DFT-r2SCAN predicts that La2YAlO6 (space group R-3) has a calculated smallest direct gap of 4.844 eV.
DFT (LDA) predicts that tetragonal HfInTi2 (space group No. 123) has a formation energy of -0.2 eV per atom.